compound & symmetry & method & result \\
\hline
Al4N3P & P3m1 & DFT (PBEsol) & elastic modulus C33 278.6 GPa; elastic modulus C44 63.33 GPa; polycrystalline Poisson's ratio ν (Hill average) 0.288; Vickers hardness (empirical model) 11.22 GPa; polycrystalline P-wave velocity 9.114 km/s; polycrystalline shear wave velocity 4.969 km/s \\
LiYS2 & I-42d & DFT (PBEsol) & elastic modulus C33 52.18 GPa; elastic modulus C44 10.98 GPa; polycrystalline Poisson's ratio ν (Hill average) 0.428 \\
Hf3NbC2N2 & P4mm & DFT (PBEsol) & elastic modulus C33 589.4 GPa; elastic modulus C44 150.0 GPa; polycrystalline Poisson's ratio ν (Hill average) 0.233; polycrystalline P-wave velocity 6.475 km/s; polycrystalline shear wave velocity 3.822 km/s; Debye temperature ΘD from the average sound velocity 557.1 K \\
Cs2MgI2Br2 & I4/mmm & DFT (PBEsol) & elastic modulus C33 26.49 GPa; elastic modulus C44 2.25 GPa; maximum zone-centre vibrational frequency of the computational cell 202.4 1/cm; alloy formation enthalpy from the I4/mmm parent compounds Cs2MgBr4 and Cs2MgI4 -19.90 meV atom⁻¹; polycrystalline Poisson's ratio ν (Hill average) 0.324 \\
Nb2Ti3Ir & R-3m & hybrid DFT (HSE06) & elastic modulus C33 346.1 GPa; elastic modulus C44 100.4 GPa; polycrystalline Poisson's ratio ν (Hill average) 0.285; polycrystalline P-wave velocity 5.949 km/s; polycrystalline shear wave velocity 3.261 km/s; Debye temperature ΘD from the average sound velocity 423.0 K \\
Mg3CdO4 & P-6m2 & DFT (PBEsol) & elastic modulus C33 210.4 GPa; elastic modulus C44 72.85 GPa; polycrystalline Poisson's ratio ν (Hill average) 0.350; polycrystalline P-wave velocity 6.567 km/s; polycrystalline shear wave velocity 3.152 km/s; Debye temperature ΘD from the average sound velocity 455.7 K \\
Pt3Se4Te2 & P3m1 & HSE06+D3(BJ) & elastic modulus C33 80.02 GPa; elastic modulus C44 62.16 GPa; polycrystalline Poisson's ratio ν (Hill average) 0.242 \\
Sc3PdNi2 & P4/mmm & DFT (PBEsol) & elastic modulus C33 169.4 GPa; elastic modulus C44 50.88 GPa; direction-averaged ωp 6.064 eV; ab-plane unscreened plasma frequency 6.072 eV; free-carrier plasma energy in the c direction 6.048 eV; ⟨ρλ⟩ (orientational average) 7.946 10⁻¹⁶ Ω m² \\
PtNi2Ge3 & P4/mmm & HSEsol & elastic modulus C33 203.5 GPa; elastic modulus C44 7.50 GPa; polycrystalline Poisson's ratio ν (Hill average) 0.468; polycrystalline P-wave velocity 4.026 km/s; polycrystalline shear wave velocity 0.987 km/s; Debye temperature ΘD from the average sound velocity 141.9 K \\
Zn3IrAu2 & P4/mmm & hybrid DFT (HSE06) & elastic modulus C33 176.0 GPa; elastic modulus C44 60.19 GPa; polycrystalline Poisson's ratio ν (Hill average) 0.330; polycrystalline P-wave velocity 3.879 km/s; polycrystalline shear wave velocity 1.954 km/s; Debye temperature ΘD from the average sound velocity 263.7 K \\
RhPt2Zn3 & P4/mmm & DFT (PBEsol) & elastic modulus C33 266.7 GPa; elastic modulus C44 105.5 GPa; direction-averaged ωp 5.159 eV; ab-plane unscreened plasma frequency 5.323 eV; free-carrier plasma energy in the c direction 4.815 eV; ⟨ρλ⟩ (orientational average) 16.89 10⁻¹⁶ Ω m² \\
NaLa2TaS6 & R3 & DFT (PBEsol) & elastic modulus C33 31.95 GPa; elastic modulus C44 17.13 GPa; maximum zone-centre vibrational frequency of the computational cell 375.1 1/cm; polycrystalline Poisson's ratio ν (Hill average) 0.326; polycrystalline P-wave velocity 3.449 km/s; polycrystalline shear wave velocity 1.751 km/s \\
Ga2AlN2P & P3m1 & hybrid DFT (HSE06) & elastic modulus C33 316.9 GPa; elastic modulus C44 66.04 GPa; polycrystalline Poisson's ratio ν (Hill average) 0.274; Vickers hardness (empirical model) 11.50 GPa; polycrystalline P-wave velocity 7.346 km/s; polycrystalline shear wave velocity 4.101 km/s \\
Hf2Pt2AlSb & I-42d & DFT (PBEsol) & elastic modulus C33 224.9 GPa; elastic modulus C44 78.05 GPa; polycrystalline Poisson's ratio ν (Hill average) 0.305; polycrystalline P-wave velocity 4.447 km/s; polycrystalline shear wave velocity 2.357 km/s; Debye temperature ΘD from the average sound velocity 288.0 K \\
Rb2AlF6 & P-3m1 & DFT (r2SCAN) & elastic modulus C33 41.65 GPa; elastic modulus C44 14.35 GPa; polycrystalline Poisson's ratio ν (Hill average) 0.305; polycrystalline P-wave velocity 3.691 km/s; polycrystalline shear wave velocity 1.954 km/s; Debye temperature ΘD from the average sound velocity 261.7 K \\
In3Ga2AlN6 & P3m1 & DFT (PBEsol) & elastic modulus C33 308.6 GPa; elastic modulus C44 57.46 GPa; polycrystalline Poisson's ratio ν (Hill average) 0.305; Vickers hardness (empirical model) 10.63 GPa; polycrystalline P-wave velocity 6.355 km/s; polycrystalline shear wave velocity 3.364 km/s \\